cubic rubidium magnesium chloride, under biaxial strain of +1% in the (110) plane; hybrid DFT (HSE06); calculated direct gap Eg,dir 5.914 eV; energy relative to the unstrained structure 1.046 meV/atom; average in-plane stress (σxx + σyy)/2 (tensile > 0) 0.650 GPa